DFT results

Task: estimate the PBEsol on r2SCAN+rVV10 geometries result for a (001) superlattice of perovskite SrZrO3 and BaZrO3 (1 and 1 cation planes in turn, stress-free, space group P21/m, pseudocubic axes a ≤ b) (remark: this method missed its lab check; its symmetry isn't settled).
Answer: high-frequency dielectric constant along a 4.79, ε<sub>∞</sub> along b 4.84 and cc component of the high-frequency dielectric tensor ε<sub>∞</sub> 4.80

Q: What does transition-state theory on r2SCAN+rVV10 with PBEsol's prefactor give for a single Fe adatom on Rh(110) (remark: this method missed its lab check on barriers; the slab's magnetism may be an artefact)?
A: The rate constant k<sub>hop</sub>(25 °C) per path, easiest direction is 63000 s⁻¹, the rate constant k<sub>hop</sub>(100 °C) per path, easiest direction is 2.1e+06 s⁻¹, the rate constant k<sub>hop</sub>(250 °C) per path, easiest direction is 1.2e+08 s⁻¹ and the rate constant k<sub>hop</sub>(400 °C) per path, easiest direction is 1.1e+09 s⁻¹.